formula  system  functional  remark  ⁷¹Ga quadrupolar coupling constant C_Q [MHz]  η_Q
amorphous InGaZnO4 of low density (4.75 g/cm³)  Ga atom (bonded to 4 O; 3.65 Å from the defect) at an O vacancy (charge 0; the missing O was bonded to 1 Ga and 2 Zn; nearest metals Ga at 1.5 Å, Zn at 1.7 Å, Zn at 2.8 Å, In at 3.1 Å and Ga at 3.6 Å)  r2SCAN  such values missed their lab check; a learned potential made the glass  20.1  0.72